Within r2SCAN, the Ti-Ta compound TiTa$_2$ (#136) is found to have a total magnetic moment per atom of 0.00 μ_B/atom.
ordered TiGe$_{0.25}$Si$_{0.75}$(011) (#11) was studied in r2SCAN, where its surface formation energy equals 1.88 J m-2.
SrSnO2 (P21/m) was studied in DD-r²SCANH with spin-orbit coupling, where its DD-r2SCANH minimum direct gap minus fundamental gap equals 0.33 eV.
Within r2SCAN, the (20-1) surface of Y2Co3Si5 (C2/c) is found to have an electron work function of 4.03 eV.
pyrochlore Sc$_2$Ge$_2$O$_7$(110) was studied in r2SCAN (remark: may be polar), where its surface formation energy equals 1.71 J m-2.
Within r2SCAN, Fe$_5$Si$_2$B (#140) is found to have a crystal elongation from the Wulff construction of 1, a particle flatness (Wulff model) of 1.2, a weighted surface energy of the Wulff shape of 2.03 J m-2, a ΔE$_f$ (5 nm particle) of -0.056 eV/atom, an equilibrium morphology sphericity of 0.96 and an area fraction of {001} facets in the Wulff shape of 6.6 %.
the Mn-Co-Zn compound Mn$_4$Co$_5$Zn (#123) was studied in r2SCAN, where its atomic volume equals 11.5 A^3/atom.
In the lab, ZnTe (F-43m) shows a band gap of 2.26 eV (298 K) and a density of 5.72 g/cm³. Within HSE06+D3, the zinc telluride ZnTe is found to have a computed minimum direct band gap of 2.43 eV, a crystallographic density D$_x$ of 5.81 g/cm3 and a decomposition energy ΔE$_d$ (compound minus competing phases) of -322 meV per atom.
the La-Au-In compound La$_3$Au$_9$In$_2$ (#71) was studied in r2SCAN, where its total magnetic moment per atom equals 0.00 μ_B/atom.
Mg2CdZnSe4 (I-42m) was studied in r²SCAN+rVV10, where its crystallographic density D$_x$ equals 4.39 g/cm3, its decomposition energy ΔE$_d$ (compound minus competing phases) equals 20 meV per atom and its cohesive energy of the solid equals 3.29 eV/atom.
the Ba-Zn compound BaZn$_5$ (#63) was studied in r²SCAN+rVV10, where its crystallographic density D$_x$ equals 6.66 g/cm3, its decomposition energy ΔE$_d$ (compound minus competing phases) equals -43 meV per atom, its cohesive energy of the solid equals 2.03 eV/atom and its Fermi-level density of states equals 0.35 per eV per atom.
A neutral Se vacancy in Ba2GeTe2Se2 (P21/m) was studied in r2SCAN, where its change in net magnetic moment per vacancy equals 0.00 μ_B.
When LiInS2 (Pna21) is measured, the band gap is 3.57 eV (orthorhombic, direct) and the band gap is 3.59 eV (298 K). Within HSE06, LiInS2 (Pna21) is found to have a computed minimum direct band gap of 3.36 eV and a computed E$_g$ (with SOC) of 3.33 eV.
Bi₂₄IrSb₇Se₄₈ (Cm, monoclinic) was studied in r²SCAN+rVV10, where its computed energy gap equals 0.85 eV.
Within HSE06, ordered CuAlTe$_{1.5}$S$_{0.5}$ (#5) is found to have a computed minimum direct band gap of 2.05 eV and a computed E$_g$ (with SOC) of 1.92 eV.
The (110) surface plane of gallium bismuth telluride GaBi$_2$Te (#123) was studied in r²SCAN+rVV10, where its electron work function equals 4.36 eV.